DFT results

compound & case & theory & remark & smallest bonded Al–N distance [Å] & longest Al–N bond length [Å] & Al–F bond length [Å] \\
\hline
AlN (0001) face with adsorbed fluorine (F/top-layer Al atomic ratio = 0.75) & surface Al atom (bonded to 3 N and F; 1.8 Å below the adsorbate-free surface's top heavy atom) beside intact adsorbed HCl, θ = 1.00 nm⁻² & r²SCAN+rVV10 & the slab has an unscreened polarization field; at best metastable, as a reacted form is lower; a bond of the surface opens & 1.86 & 1.93 & 1.97 \\